{"compound": "zinc-blende BP", "space_group": "F-43m", "system": "O on P's site, charge -1, O relaxed off the site", "method": "PBEsol", "remark": "from a small supercell, whose images affect the defect strongly", "distance r(O–B) to the 2 nearest B atoms adjacent to O or to its site before relaxation [Å]": 1.50, "O–B stretching force constant for the 2 nearest B atoms among the neighbors of O and of its initial site [eV/Å²]": 10.3, "d(O–B) for the 3rd–4th closest B atoms among the neighbours of O and of its original site [Å]": 2.46, "k_stretch(O–B) for the 3rd–4th closest B to O among those adjacent to it or to its initial site [eV/Å²]": -1.0}
{"compound": "BN", "space_group": "F-43m", "system": "interstitial O, charge -2", "method": "PBEsol", "d(O–B) for the 4 closest B atoms [Å]": 1.48, "O–B bond-stretching force constant (4 nearest B neighbours) [eV/Å²]": 7.6, "d(O–N) for the 6 closest N atoms [Å]": 2.00, "O–N bond-stretching force constant (6 nearest N neighbours) [eV/Å²]": 20.1}